compound; system; functional; result
encounter complex in the gas-phase protolytic reaction of In(CH₃)₃ with H₂O₂ yielding In(CH₃)₂(OOH) and CH₄; 2S+1 = 1; ωB97X-D3(BJ); "entropy at 298 K and 1 bar relative to the separated reactants -149.0 J/(mol K); total Hirshfeld charge on the first reactant's atoms -0.11 e"
bare Mo(110); band of the O-H stretch of OH bonded to three Mo (one mode per cell) at the reacting site before the step OH* → O* + H* (earlier: OH is adsorbed alone), 1.1 nm² cell; rev-vdW-DF2; mean length of the stretching bonds 0.975 Å